crystal  space group  system  functional  remark  result  observed
WPH  P-6m2  -  r2SCAN+rVV10  -  density of states within about 0.2 eV of the Fermi energy 0.254 states/eV per atom  -
rock-salt ZrN  Fm-3m  -  WC  -  density of states within about 0.2 eV of the Fermi energy 0.324 states/eV per atom; ⟨v_F⟩ 10.42 10⁵ m/s  -
NbTeF2  P4/mmm  +1.2% biaxial strain in the (001) plane  DFT (r2SCAN)  -  density of states within about 0.2 eV of the Fermi energy 0.620 states/eV per atom; ⟨v_F⟩ 4.312 10⁵ m/s; elastic strain energy 4.044 meV atom⁻¹; ⟨σ_∥⟩ (tension positive) 2.641 GPa  -
orthorhombic SnGeSi  Imm2  +3% uniaxial strain along [100]  DFT-PBEsol  doubtful  density of states within about 0.2 eV of the Fermi energy 0.067 states/eV per atom  -
orthorhombic GaAl2  Immm  -  MS2  -  density of states within about 0.2 eV of the Fermi energy 0.391 states/eV per atom; ⟨v_F⟩ 13.67 10⁵ m/s  -
TiPdAgGa  F-43m  -  SCAN  -  density of states within about 0.2 eV of the Fermi energy 0.543 states/eV per atom; ⟨v_F⟩ 3.260 10⁵ m/s  -
hcp Ru  -  -  WC  -  density of states within about 0.2 eV of the Fermi energy 0.811 states/eV per atom  -
rhombohedral Si2GeSn  R3m  +4.5% shear strain between [11-20] and [0001]  DFT-PBEsol  -  density of states within about 0.2 eV of the Fermi energy 0.078 states/eV per atom; elastic strain energy 5.665 meV atom⁻¹; shear stress σ_s 1.667 GPa  -
trigonal VReS3Se  P3m1  on the lattice of WReS3Se  DFT (LDA)  -  density of states within about 0.2 eV of the Fermi energy 0.904 states/eV per atom; DOS spin polarization near E_F -5.95 %; largest atomic spin magnetic moment 0.362 Bohr magnetons  -
orthorhombic WAg  Cmmm  -  DFT-PBE  -  density of states within about 0.2 eV of the Fermi energy 0.693 states/eV per atom; ⟨v_F⟩ 5.621 10⁵ m/s  -
hexagonal WTiSe4  P-6m2  -  rev-vdW-DF2  -  density of states within about 0.2 eV of the Fermi energy 0.262 states/eV per atom  -
trigonal Hf2CN  P-3m1  -  DFT (r2SCAN)  -  density of states within about 0.2 eV of the Fermi energy 0.267 states/eV per atom; ⟨v_F⟩ 5.889 10⁵ m/s  -
TaSiGe2  P-4m2  -  DFT-PBE  -  density of states within about 0.2 eV of the Fermi energy 0.768 states/eV per atom; ⟨v_F⟩ 3.434 10⁵ m/s  -
Ge2SiC  P-4m2  -  LAK  -  density of states within about 0.2 eV of the Fermi energy 0.018 states/eV per atom  -
tetragonal RbCu4S3  P4/mmm  +3.6% shear strain between [110] and [001]  PBE+D3  -  density of states within about 0.2 eV of the Fermi energy 0.473 states/eV per atom; elastic strain energy 1.692 meV atom⁻¹; shear stress σ_s 0.849 GPa  -
cubic LaFeO3  Pm-3m  -  DFT-PBE  -  density of states within about 0.2 eV of the Fermi energy 0.447 states/eV per atom; DOS spin polarization near E_F -57.71 %; largest atomic spin magnetic moment 2.561 Bohr magnetons  LaFeO3 (Pnma): ordered moment = 4.6 μB (for Fe)
orthorhombic La2ScNb  Pmm2  -  DFT-PBE  -  density of states within about 0.2 eV of the Fermi energy 1.219 states/eV per atom; ⟨v_F⟩ 2.581 10⁵ m/s  -
cubic Li3TlTe3  Pm-3m  +1% biaxial strain in the (111) plane, other dimensions held  DFT-PBE  -  density of states within about 0.2 eV of the Fermi energy 0.450 states/eV per atom; elastic strain energy 1.144 meV atom⁻¹; ⟨σ_∥⟩ (tension positive) 0.534 GPa  -
PtCu3Al6  Pm  +1% uniaxial strain along [001]  DFT-PBEsol  -  density of states within about 0.2 eV of the Fermi energy 0.271 states/eV per atom; elastic strain energy 0.604 meV atom⁻¹; σ (uniaxial, tension positive) 1.437 GPa  -
LaPd2Si2  I4/mmm  -  DFT-PBEsol  -  density of states within about 0.2 eV of the Fermi energy 0.505 states/eV per atom  -
MoAg  P4/mmm  +1.2% biaxial strain in the (001) plane  r2SCAN+rVV10  -  density of states within about 0.2 eV of the Fermi energy 0.702 states/eV per atom; ⟨v_F⟩ 6.034 10⁵ m/s  -
orthorhombic TaWRu2  Pmmm  -  AM05  -  density of states within about 0.2 eV of the Fermi energy 1.054 states/eV per atom; ⟨v_F⟩ 4.264 10⁵ m/s  -
monoclinic VPtTe4  P2/m  -  LAK  -  density of states within about 0.2 eV of the Fermi energy 0.392 states/eV per atom; DOS spin polarization near E_F 16.95 %; largest atomic spin magnetic moment 1.868 Bohr magnetons  -
monoclinic PtPdSi  Pm  -  DFT-PBEsol  -  density of states within about 0.2 eV of the Fermi energy 0.198 states/eV per atom  -